Ga2Te5 (space group I4/m, no. 87), +2% uniaxial deformation along [100] | MS-PBEl (remark: doubtful) | mean electron mass: 0.20 m_e
GeIF3 (space group Cmc2_1, no. 36), at 3 GPa | HSE06+D3 | calculated smallest direct gap: 3.994 eV
SnPb4S2Te3 (space group I4mm) | PET-OMat-S (machine-learned potential) | energy of formation: -0.40 eV/atom
VNb2TiN4 (space group P3m1, no. 156) | GGA-PBEsol (remark: doubtful: the average over energy may be far from the value at the Fermi level itself, and can even change the other way) | density of states within about 0.2 eV of the Fermi level: 0.500 states/eV per atom
Sr2ZrPt3Sb4 (space group P-4m2, no. 115) | GGA-PBEsol | density of states within about 0.2 eV of the Fermi level: 0.447 states/eV per atom
Ce2AgAuSi2 (space group P3m1, no. 156) | r²SCAN | energy of formation: -0.68 eV/atom
PdAuIn (space group I4mm, no. 107) | r2SCAN-L | volume: 18.1 Å³/atom
Hf2Pt2Co2ZnGa (space group P-4m2, no. 115), under uniaxial strain of +2.25% in the [110] direction, other dimensions fixed | MACE-MPA-0 (machine-learned potential) | energy relative to the unstrained cell: 3.800 meV/atom | uniaxial stress, positive in tension: 3.521 GPa